## Ti5Al [Cmmm]
r2SCAN meta-GGA results
density: 4.375 g/cm³
mean distance to the nearest neighbour: 2.868 Å
lattice constant a: 4.071 Å
lattice constant b: 12.26 Å
lattice constant c: 4.050 Å
mean distance from the Ti site to its first shell of neighbours: 3.025 Å

## L12 ScRh3
r2SCAN meta-GGA results
density: 9.934 g/cm³
mean distance to the nearest neighbour: 2.755 Å
lattice constant a: 3.896 Å
mean distance from the Sc site to its 12 nearest neighbours: 2.755 Å
experiment: a = 3.9 Å (Cu3Au type)

## MnSb2 [I4/mcm]
r2SCAN meta-GGA results
density: 7.505 g/cm³
mean distance to the nearest neighbour: 2.928 Å
lattice constant a: 6.731 Å
lattice constant c: 5.829 Å
mean distance from the Mn site to its 10 nearest neighbours: 2.931 Å

## InB3P2Sb2 [Cmm2, orthorhombic]
r2SCAN meta-GGA results
density: 4.950 g/cm³
mean distance to the nearest neighbour: 2.083 Å
lattice constant a: 6.422 Å
lattice constant b: 7.508 Å
lattice constant c: 6.299 Å
mean distance from the In site to its 4 nearest neighbours: 2.727 Å

## BaPt3Ga4 [P4/mmm, tetragonal]
GGA-PBEsol results
density: 10.69 g/cm³
mean distance to the nearest neighbour: 2.648 Å
lattice constant a: 4.331 Å
lattice constant c: 8.289 Å
mean distance from the Ba site to its 16 nearest neighbours: 3.433 Å

## Ba3BSbO3 [P63/mmc, hexagonal]
r2SCAN meta-GGA results
density: 4.957 g/cm³
mean distance to the nearest neighbour: 2.186 Å
lattice constant a: 5.594 Å
lattice constant c: 14.65 Å
mean distance from the Ba site to its first shell of neighbours: 2.781 Å

## Ac4N2O3 [C2/m, monoclinic]
GGA-PBEsol results
density: 8.598 g/cm³
mean distance to the nearest neighbour: 2.486 Å
lattice constant a: 12.58 Å
lattice constant b: 3.806 Å
lattice constant c: 9.679 Å
β of the conventional cell: 124.9 °

## Na3LuI6 [R3]
HSE06 hybrid DFT results
density: 4.265 g/cm³
mean distance to the nearest neighbour: 3.054 Å
lattice constant a: 7.940 Å
lattice constant c: 21.51 Å
mean distance from the I site to its 4 nearest neighbours: 3.183 Å

## Zr2VB4 [Immm, orthorhombic]
r2SCAN meta-GGA results
density: 5.946 g/cm³
mean distance to the nearest neighbour: 2.039 Å
lattice constant a: 3.122 Å
lattice constant b: 3.353 Å
lattice constant c: 14.76 Å
mean distance from the Zr site to its 7 nearest neighbours: 2.546 Å

## niobium digermanide [Fddd, orthorhombic]
r2SCAN meta-GGA results
density: 8.076 g/cm³
mean distance to the nearest neighbour: 2.622 Å
lattice constant a: 4.995 Å
lattice constant b: 8.834 Å
lattice constant c: 8.877 Å
mean distance from the Nb site to its 10 nearest neighbours: 2.821 Å
experiment: NbGe2 (CrSi2 type, P6222): density = 8.295 g/cm³ (X-ray density)

## AlNi3Pt4 [I4/mmm, tetragonal]
r2SCAN meta-GGA results
density: 15.31 g/cm³
mean distance to the nearest neighbour: 2.628 Å
lattice constant a: 5.483 Å
lattice constant c: 7.096 Å
mean distance from Ni to its 12 nearest neighbours: 2.666 Å
mean distance from Al to its 12 nearest neighbours: 2.666 Å

## SrTaN2 [R-3m]
GGA-PBEsol results
density: 9.541 g/cm³
mean distance to the nearest neighbour: 2.268 Å
lattice constant a: 3.198 Å
lattice constant c: 17.48 Å
mean distance from the Sr site to its 6 nearest neighbours: 2.559 Å

## RbIn2BiI6 [R3, rhombohedral]
HSE06 hybrid DFT results
density: 4.252 g/cm³
mean distance to the nearest neighbour: 3.223 Å
lattice constant a: 8.708 Å
lattice constant c: 22.94 Å
mean distance from the Rb site to its 6 nearest neighbours: 3.724 Å

## zinc-blende ZnO, uniaxially strained by -2.4% along [001]
HSE06 hybrid DFT results
density: 5.684 g/cm³
mean distance to the nearest neighbour: 1.977 Å
shortest distance from O to its first shell of neighbours: 1.977 Å
longest distance from O to its first shell of neighbours: 1.977 Å
mean transverse strain: 1.031 %
experiment: unstrained ZnO (P63mc): density = 5.61 g/cm³ (theoretical density)

## In5GaAlAsSb6 [Cm]
r2SCAN meta-GGA results
density: 5.422 g/cm³
mean distance to the nearest neighbour: 2.697 Å
lattice constant a: 32.23 Å
lattice constant b: 4.504 Å
lattice constant c: 6.353 Å
β of the conventional cell: 101.3 °

## IrPt2Sn [P4/mmm]
r2SCAN meta-GGA results
density: 18.24 g/cm³
mean distance to the nearest neighbour: 2.796 Å
lattice constant a: 3.954 Å
lattice constant c: 4.083 Å
mean distance from the Ir site to its 12 nearest neighbours: 2.827 Å